| Formula | Symmetry | System | Theory | Result |
|---|---|---|---|---|
| Ir<sub>4</sub>FeY<sub>2</sub>P<sub>3</sub> | #115 | Ni replacing Fe (Ni<sub>Fe</sub>), 1 in every 4 substituted | PBEsol | density of states N(E) averaged over approximately E<sub>F</sub> ± 0.4 eV 0.388 states/eV per atom; spin polarization around the Fermi energy 4.52 %; net spin magnetisation per cell 7.689 μ_B; maximum site-projected spin moment 2.342 μ_B |
| NaAg2TlSe2 | P-3m1 | (11-20) surface, 4.5 Å film | r2SCAN | surface energy per unit area 0.4 J/m2 |